Simulation summary

BiLi$_2$Cl$_5$ in I4/m by SevenNet-l3i5+D3(BJ) (machine-learned potential) => formation energy -1.48 eV atom⁻¹
BiPd in Cmc21 by r2SCAN meta-GGA => formation energy -0.25 eV atom⁻¹